Relaxed structures from a DFT study of interstitial O near the interface of Hf0.5Zr0.5O2/SiO2 on Si(001)

They can include metastable forms and reference structures, such as a clean host or a free molecule. Learned potentials proposed many of the starting structures, and made any amorphous part.

A periodic cell (H8Hf34O261Si244Zr32, charge -1, net moment 1 μB), relaxed in HSE06:
579
Lattice="10.8885 10.8885 0 -10.8885 10.8885 0 1.0861 -0.355 38.0228" pbc="T T T"
O -2.565 8.123 0.208
O -8.033 13.623 0.154
O 2.854 13.622 0.152
O -2.565 19.009 0.209
Si -1.421 9.274 0.268
Si -6.855 14.745 0.294
Si 4.032 14.745 0.292
Si -1.422 20.161 0.268
Si 1.6 1.733 0.425
Si 2.012 7.063 0.383
Si -6.778 9.398 0.434
Si 4.108 9.399 0.435
Si 1.599 12.621 0.425
Si 2.011 17.95 0.382
Si -3.678 6.98 0.502
Si -3.679 17.867 0.504
Si -1.707 3.58 0.623
Si -3.379 12.692 0.587
Si 7.509 12.691 0.586
Si -1.708 14.47 0.624
Si 0.247 8.157 1.551
Si -8.055 10.951 1.629
Si 2.832 10.952 1.629
Si 0.247 19.045 1.551
Si 3.031 5.469 1.723
Si -5.248 8.2 1.75
Si -2.402 10.912 1.72
Si 8.486 10.911 1.72
Si -5.214 13.679 1.667
Si 5.672 13.677 1.663
Si 3.029 16.356 1.722
Si -2.571 5.395 1.805
Si 5.639 8.201 1.751
Si -2.573 16.283 1.809
Si 0.106 2.77 1.858
Si 0.106 13.659 1.858
Si -1.098 6.805 3
Si -9.359 9.544 3.001
Si 1.529 9.545 3.002
Si -3.852 9.582 3.049
Si -6.615 12.278 2.985
Si 4.273 12.279 2.984
Si -1.098 17.694 3.002
Si 1.562 4.169 3.071
Si -6.546 6.811 3.126
Si 4.344 6.812 3.131
Si 7.035 9.581 3.051
Si 1.561 15.057 3.071
Si -1.103 1.302 3.194
Si -3.964 4.12 3.155
Si -1.102 12.192 3.195
Si -3.963 15.008 3.163
Si -2.542 2.721 4.432
Si 0.217 5.501 4.442
Si -7.975 8.201 4.385
Si -2.48 8.178 4.372
Si 2.912 8.204 4.387
Si -5.255 10.927 4.386
Si 5.631 10.928 4.386
Si -7.958 13.641 4.38
Si -2.538 13.608 4.438
Si 2.929 13.64 4.381
Si 0.216 16.388 4.444
Si -2.481 19.065 4.374
Si -5.244 5.478 4.532
Si 5.645 5.48 4.54
Si -10.631 10.847 4.496
Si 0.258 10.849 4.498
Si -1.16 4.106 5.765
Si 4.252 4.095 5.804
Si -3.835 6.849 5.796
Si 7.058 6.849 5.806
Si 1.567 6.862 5.781
Si -1.151 9.511 5.796
Si -6.603 9.556 5.758
Si 4.284 9.559 5.761
Si -9.283 12.272 5.785
Si -3.905 12.265 5.781
Si 1.606 12.274 5.789
Si 6.979 12.27 5.778
Si -1.155 14.993 5.774
Si 4.254 14.984 5.801
Si 1.57 17.747 5.78
Si -1.151 20.399 5.796
Si 0.205 2.74 7.121
Si 2.909 5.489 7.133
Si -5.228 8.203 7.132
Si 5.66 8.208 7.135
Si -2.523 10.901 7.114
Si 8.362 10.905 7.107
Si -5.249 13.633 7.14
Si 0.214 13.63 7.133
Si 5.634 13.632 7.142
Si 2.915 16.374 7.132
Si -2.496 5.469 7.152
Si 0.208 8.178 7.169
Si -7.935 10.921 7.156
Si 2.95 10.922 7.162
Si -2.494 16.352 7.164
Si 0.208 19.061 7.165
Si -1.173 1.375 8.473
Si -3.884 4.103 8.483
Si 1.544 4.133 8.471
Si -6.595 6.827 8.489
Si -1.158 6.833 8.53
Si 4.293 6.828 8.488
Si -9.315 9.546 8.495
Si -3.863 9.558 8.494
Si 1.569 9.551 8.505
Si 7.024 9.572 8.492
Si -6.575 12.282 8.519
Si -1.171 12.265 8.477
Si 4.306 12.285 8.529
Si -3.886 14.986 8.497
Si 1.568 15.018 8.483
Si -1.142 17.71 8.536
Si -2.541 2.73 9.844
Si 2.934 2.803 9.81
Si -5.229 5.466 9.849
Si 0.169 10.892 9.841
Si 11.056 10.878 9.829
Si 2.941 13.685 9.848
Si 0.195 5.463 9.867
Si 5.65 5.467 9.855
Si -7.939 8.2 9.86
Si -2.52 8.21 9.886
Si 2.953 8.199 9.859
Si 8.363 8.205 9.862
Si -5.19 10.924 9.861
Si 5.687 10.926 9.869
Si -2.535 13.615 9.856
Si 0.221 16.343 9.877
Si 1.557 1.398 11.063
Si 1.538 12.3 11.104
Si -1.207 4.107 11.189
Si 4.281 4.132 11.233
Si -3.901 6.841 11.214
Si 1.561 6.844 11.196
Si 6.992 6.85 11.203
Si 4.36 9.541 11.209
Si -6.53 9.552 11.196
Si -1.171 14.978 11.188
Si 1.583 17.726 11.219
Si 9.706 9.545 11.266
Si -1.197 9.585 11.283
Si -3.85 12.246 11.277
Si 7.024 12.272 11.27
Si 4.331 15.012 11.25
Si 0.174 2.679 12.425
Si -7.928 10.991 12.394
Si 2.96 10.985 12.399
Si 0.135 13.541 12.498
Si -2.521 16.383 12.517
Si -2.553 5.488 12.57
Si 2.944 5.547 12.58
Si -5.197 8.207 12.636
Si 0.213 8.203 12.568
Si -5.257 13.616 12.578
Si 5.674 13.633 12.65
Si 2.994 16.427 12.579
Si 0.198 19.051 12.599
Si 5.688 8.178 12.651
Si -2.516 10.934 12.749
Si 8.33 10.882 12.674
Si 1.528 4.071 13.697
Si -9.23 9.616 13.729
Si 1.634 9.646 13.745
Si 1.57 14.957 13.666
Si -3.881 15.013 13.831
Si -1.165 6.848 13.925
Si -6.617 12.227 13.915
Si 4.277 12.215 13.921
Si 9.784 12.235 13.911
Si -6.631 6.944 14.043
Si 4.206 6.949 14.014
Si 7.008 15.032 14.014
Si -1.168 17.674 13.972
Si -3.872 9.521 14.14
Si 7.019 9.521 14.128
Si -1.221 12.383 14.085
Si 0.563 0.208 15.144
Si 2.621 2.55 15.06
Si 0.035 5.205 15.054
Si 0.498 11.139 15.148
Si 2.621 13.427 15.054
Si 0.148 16.079 15.083
Si -2.167 2.99 15.175
Si -7.611 8.803 15.203
Si 3.264 8.795 15.195
Si -5.789 10.427 15.215
Si 5.097 10.409 15.21
Si -5.033 5.787 15.315
Si -2.656 7.878 15.466
Si 8.225 7.899 15.464
Si -2.295 14.254 15.463
O 1.562 1.419 15.582
O 1.576 12.294 15.577
O -1.057 4.107 15.659
O 6.872 7.009 15.685
O -0.75 14.848 15.694
Si -4.308 16.293 15.73
O -3.828 6.789 15.762
H 0.815 5.824 16.147
H 0.946 16.781 16.119
O 3.033 3.346 16.415
O 3.042 14.227 16.407
O -2.983 15.6 16.37
O 8.169 13.108 16.509
O 0.317 10.288 16.555
H 5.374 10.837 16.612
H -5.527 10.859 16.617
O -2.754 13.117 16.579
O 0.319 21.17 16.55
O 2.49 8.677 16.668
O 5.145 16.296 16.733
O 2.495 19.576 16.674
O 5.322 5.25 16.758
O -1.995 8.123 16.964
O -1.988 18.972 16.965
Si 1.287 9.396 17.508
Si 1.29 20.285 17.52
O 6.452 14.412 17.929
Si 2.561 3.424 17.955
O -0.866 5.959 18.01
Si 7.857 13.616 18.009
Si 2.582 14.281 17.954
O -0.788 16.83 18.017
O 1.038 4.016 18.068
Si -3.034 13.601 18.093
O 1.074 14.878 18.114
Si 5.312 15.534 18.135
Si -1.1 7.551 18.199
O 0.338 8.283 18.205
Si -5.571 15.472 18.223
Si -1.083 18.407 18.197
O 0.336 19.185 18.218
O -4.524 14.247 18.265
O -1.688 3.519 18.492
O 2.64 1.953 18.596
O 3.771 4.278 18.641
Si -0.409 4.532 18.638
O 2.662 12.801 18.576
O -1.67 14.384 18.588
O 3.822 15.106 18.633
O -8.91 10.299 18.678
O 1.978 10.271 18.686
Si -0.385 15.395 18.661
O -3.248 12.29 18.995
O 7.503 12.391 18.977
O -4.946 5.558 19.319
O 5.925 5.583 19.353
Si -8.833 11.675 19.525
Si 2.06 11.655 19.517
O -1.845 18.639 19.645
O -1.843 7.793 19.654
O 0.545 1.257 19.912
O 0.549 12.131 19.904
O -4.212 10.065 20.03
O 6.659 10.1 20.002
O -0.183 4.75 20.218
O -0.15 15.651 20.241
Si -3.316 11.406 20.312
Si 7.528 11.456 20.279
O 9.112 11.143 20.509
O -1.745 11.072 20.613
Si -4.516 5.199 20.838
O -7.967 11.505 20.875
O 2.929 11.499 20.869
Si -4.51 16.091 20.858
Si -0.503 1.029 21.091
O -3.069 4.562 21.133
Si -0.47 11.899 21.108
O -3.061 15.465 21.162
Si -1.665 18.885 21.24
Si -1.677 8.01 21.255
Hf -4.888 8.796 21.345
Hf 6.014 8.802 21.317
O -4.532 6.672 21.535
O -5.598 15.053 21.501
O 5.277 15.059 21.483
O 6.36 6.675 21.559
O -0.501 19.851 21.621
O 3.274 5.774 21.734
O -0.509 8.954 21.676
O -3.822 12.11 21.669
O 7.052 12.137 21.656
O 3.261 16.666 21.729
Zr -1.161 4.48 21.839
Zr -1.146 15.363 21.839
O -0.849 2.418 21.925
O -0.828 13.29 21.937
O 4.171 8.249 21.954
O -6.74 8.252 21.953
O 7.873 8.569 22.043
O -1.555 6.597 22.096
O -3.027 8.568 22.071
O -1.533 17.49 22.114
O 2.854 3.17 22.216
O 1.58 7.708 22.209
O 2.843 14.059 22.207
Si 3.889 15.269 22.244
O 1.559 18.589 22.215
Si 3.901 4.379 22.256
O 0.158 0.293 22.379
Si 3.043 7.2 22.436
O 0.245 11.189 22.384
Si 3.024 18.088 22.438
O 5.476 10.243 22.621
O -5.456 10.263 22.627
Hf -7.756 11.948 22.785
Hf 3.113 11.952 22.777
O 0.4 4.801 23.192
Zr 0.724 9.241 23.18
O 0.402 15.688 23.203
Zr 0.699 20.132 23.166
O -8.293 9.989 23.316
O 2.628 9.986 23.321
Zr -3.296 6.642 23.369
Zr -3.292 17.525 23.367
Hf -4.301 11.755 23.56
Hf 6.585 11.76 23.552
O -6.007 12.815 23.604
O 4.868 12.8 23.594
O 1.597 1.834 23.769
O 1.611 12.735 23.8
O 3.853 4.598 23.913
O -4.418 5.025 23.88
O 3.851 15.487 23.903
O -4.414 15.91 23.889
Hf -0.446 1.566 23.983
O -2.028 4.887 23.984
Hf -0.434 12.456 23.987
O -2.465 12.875 24.048
O 8.414 12.877 24.04
O -2.025 15.775 23.993
O 3.361 7.212 24.107
O -5.006 7.617 24.103
O 5.894 7.613 24.124
O 3.349 18.102 24.107
Hf 1.851 3.84 24.227
Zr -6.443 9.214 24.177
Zr 4.466 9.209 24.176
Hf 1.853 14.738 24.24
O 0.594 7.841 24.733
O 0.588 18.737 24.73
Zr -0.454 6.035 24.787
O -2.159 7.453 24.837
O -0.247 10.651 24.797
O 10.635 10.653 24.798
Zr -0.457 16.93 24.786
O -2.16 18.345 24.84
O -4.643 10.173 24.944
O 6.247 10.181 24.945
Hf 5.043 16.823 25.047
Hf 5.05 5.932 25.053
O -7.172 11.217 25.14
Zr -3.368 14.514 25.079
Zr 7.512 14.517 25.076
O 3.717 11.22 25.157
O 0.117 3.077 25.312
O 0.116 13.965 25.322
O 1.392 5.489 25.506
O 1.388 16.384 25.513
O -4.313 12.588 25.563
O 6.568 12.596 25.555
Zr -6.349 13.095 25.76
Zr 4.533 13.088 25.762
O 2.708 3.02 25.955
O 2.711 13.92 25.97
O -5.295 14.917 26.001
O 5.589 14.923 25.995
Hf 2.162 7.326 26.077
O -7.181 8.78 26.091
O 3.711 8.776 26.089
Hf 2.155 18.22 26.077
O -4.182 6.285 26.384
O 6.708 6.281 26.395
O 3.767 6.047 26.58
O -2.254 9.76 26.586
O 8.633 9.762 26.589
O 3.765 16.941 26.577
O -1.094 6.007 26.665
O -1.094 16.898 26.667
Hf -2.577 7.587 26.842
Hf 8.311 7.587 26.844
Hf -0.343 10.45 26.845
Hf 10.542 10.452 26.845
Zr -4.046 10.648 26.808
Zr 6.84 10.65 26.811
O 1.47 0.788 26.933
O 1.281 9.13 26.943
O 1.472 11.674 26.936
O 1.277 20.021 26.943
O -2.897 3.758 26.975
Zr -7.855 10.482 26.978
Zr 3.035 10.477 26.98
O -2.895 14.644 26.98
O -0.942 1.478 27.127
O -0.942 12.362 27.131
Hf 0.936 2.727 27.216
Hf 0.936 13.613 27.223
O -6.176 11.805 27.404
O 4.718 11.805 27.41
O -4.356 8.819 27.63
O 6.53 8.82 27.63
Zr -4.386 4.935 27.952
Zr -4.383 15.821 27.96
O 1.905 6.883 28.118
O -0.918 7.926 28.107
O 1.904 17.775 28.119
O -0.92 18.815 28.111
O -3.612 12.041 28.235
O 7.278 12.045 28.232
O -0.494 3.93 28.268
O -0.495 14.816 28.272
O 2.249 3.773 28.398
O 2.245 14.665 28.404
Hf -2.008 13.402 28.462
Hf 8.881 13.406 28.46
O -5.975 14.572 28.538
O 4.914 14.573 28.532
Zr 3.365 5.48 28.57
O -2.858 6.181 28.607
Zr 3.363 16.37 28.568
O -2.857 17.067 28.615
Hf -0.926 5.872 28.823
Hf -0.925 16.759 28.824
O -5.677 6.418 28.919
O 5.211 6.417 28.923
O -0.268 10.336 28.937
O 10.619 10.339 28.937
O -8.113 9.711 28.962
O 2.777 9.707 28.967
Zr 0.827 8.52 29.059
Zr 0.824 19.41 29.058
Zr -5.28 12.784 29.265
Zr 5.608 12.787 29.263
O 0.916 1.874 29.445
O 0.918 12.761 29.446
Hf -5.105 8.345 29.463
Hf 5.784 8.345 29.464
O -3.588 14.356 29.485
O 7.3 14.36 29.482
O -5.479 10.474 29.705
O 5.413 10.475 29.707
O -7.147 12.397 29.968
O 3.742 12.399 29.969
O 0.183 6.939 30.198
O 0.184 17.828 30.199
Hf 2.359 2.967 30.285
O -1.633 12.762 30.347
O 9.254 12.764 30.345
Hf 2.36 13.856 30.287
O 2.901 5.098 30.454
O -3.502 8.223 30.462
O 7.387 8.223 30.462
O 2.907 15.989 30.455
Hf -7.27 10.37 30.597
Hf 3.623 10.371 30.599
Zr -0.002 11.378 30.663
Zr 10.886 11.38 30.661
O -1.334 4.662 30.829
O -1.335 15.55 30.831
O -6.455 8.489 30.981
O 4.436 8.489 30.984
O 0.893 9.363 30.974
O 0.895 20.253 30.972
O -5.039 13.398 31.333
O 5.848 13.402 31.331
Zr -2.965 14.14 31.489
Zr 7.922 14.142 31.486
O 1.973 0.856 31.683
O 1.062 3.689 31.738
O 1.973 11.745 31.684
O 1.063 14.58 31.738
Si -0.3 4.502 32.048
Si -3.164 8.424 32.025
Si 7.725 8.424 32.025
Si -0.301 15.392 32.049
O 3.509 3.381 32.149
O -3.8 4.951 32.174
Hf 0.282 7.866 32.228
O 3.507 14.269 32.151
O -3.801 15.837 32.175
Hf 0.282 18.756 32.228
O 2.412 7.217 32.342
O -1.705 7.864 32.282
O 2.411 18.107 32.342
O -1.705 18.753 32.282
O -3.407 9.97 32.403
O 7.48 9.969 32.403
O -0.999 11.014 32.379
O 9.888 11.015 32.377
Zr 2.521 5.187 32.557
Si -6.054 13.492 32.604
Si 4.835 13.493 32.603
Zr 2.521 16.077 32.556
O 0.352 5.818 32.703
O -3.072 12.61 32.722
O 7.815 12.61 32.719
O 0.352 16.708 32.704
O -7.661 9.848 32.777
O 3.228 9.847 32.777
O -4.363 7.612 32.854
O 6.527 7.611 32.854
Hf -6.814 7.964 33.038
Hf 4.074 7.963 33.039
Si -2.47 11.151 33.022
Si 8.417 11.152 33.02
O -6.619 12.013 32.983
O 4.27 12.012 32.98
O 4.756 16.86 33.05
O 4.756 5.97 33.05
Si -8.128 11.37 33.076
Si 2.76 11.369 33.076
O -1.099 3.602 33.17
Si -4.488 5.964 33.193
Si 6.401 5.962 33.193
O -1.098 14.491 33.171
O -5.455 14.21 33.939
O 5.434 14.209 33.939
O 0.308 8.722 34.017
O 0.307 19.612 34.017
O 1.936 0.789 34.394
O 1.937 11.677 34.394
O 2.452 5.241 34.511
O 2.453 16.13 34.51
O -3.679 5.855 34.602
O -2.627 10.971 34.642
O 8.261 10.973 34.64
O -3.68 16.743 34.603
Si -0.887 3.446 34.827
Si -0.886 14.334 34.828
O 3.431 7.651 34.9
O 3.432 18.541 34.899
O 0.635 2.887 35.175
O 0.636 13.776 35.175
O -1.61 7.469 35.338
O -2.079 13.402 35.345
O 8.808 13.403 35.345
O -1.611 18.357 35.339
O 3.493 2.54 35.422
O -1.242 4.916 35.384
O 3.493 13.428 35.422
O -1.242 15.804 35.385
Si 1.967 1.952 35.535
Si 2.463 6.495 35.533
Si -0.122 8.154 35.454
Si 1.968 12.84 35.535
Si -5.772 13.692 35.468
Si 5.117 13.692 35.468
Si 2.464 17.384 35.532
Si -0.123 19.042 35.454
Si -2.386 6.069 35.572
O -4.677 12.477 35.609
O 6.212 12.477 35.61
Si -2.386 16.957 35.574
Si -3.067 12.148 35.656
Si 7.821 12.148 35.656
O 0.956 7.01 35.823
O 0.956 17.899 35.821
O -0.076 9.236 36.693
O -5.449 14.697 36.711
O 5.439 14.697 36.71
O -0.077 20.123 36.694
O 1.885 1.259 36.995
O 2.89 5.927 36.993
O 1.884 12.147 36.995
O 2.889 16.815 36.992
O -3.011 6.012 37.067
O -3.011 16.899 37.069
H -5.049 9.613 37.243
H 5.837 9.619 37.245
O -2.731 11.7 37.158
O 8.16 11.698 37.157
H -0.148 3.641 37.31
H -0.148 14.535 37.313
O -6.779 7.914 37.983
O 4.108 7.917 37.982
